Computed values

[r2SCAN+rVV10] orthorhombic TaSi38BC40 (space group No. 25): V/N = 10.3 Å³ per atom
[r2SCAN+rVV10] orthorhombic Ba5SiB2N6 (space group No. 44): V/N = 19.9 Å³ per atom